Simulation summary

We ran r²SCAN+rVV10 on a 5-atom iron nucleus on the clean GaN(10-10) surface (most stable 3D or vertical isomer) and found that its closest Fe···Fe contact within the cluster is 2.30 Å, its d<sub>min</sub>(N_surf) is 1.91 Å, its sum of the Bader charges of the cluster atoms is 1.56 e, its Σm_Hirshfeld over the cluster atoms (spin only) is 16.2 μB and its E<sub>adh</sub> (vs. isolated cluster at its as-adsorbed geometry, positive if bound) is 8.59 eV.